Formula & Symmetry & Method & Density of states within about 0.2 eV of the Fermi level [states/eV per atom] & Mean Fermi velocity [10⁵ m/s] & Drude plasma energy (mean over directions) [eV] & Resistivity times mean free path, ρλ (mean over directions) [10⁻¹⁶ Ω m²] \\
\hline
MgPtAgIn & F-43m & SG4 & 0.291 & 11.63 & 7.751 & 9.572 \\